Simulation summary

adsorbate cyclo[CH(SiI₃)CHCHCHCH] on a Ti₅Si₃(0001) slab with Si and Ti both in the terminating layer
functional: RPBE//rev-vdW-DF2
remark: the same calculation in rev-vdW-DF2 missed its lab check; the program warned about an electronic state; some starts fell apart, so it may be short-lived
adsorption energy E_ads (negative = bound): -0.52 eV
formation energy relative to HI(g), SiH₄(g), CH₄(g) and H₂(g): 4.36 eV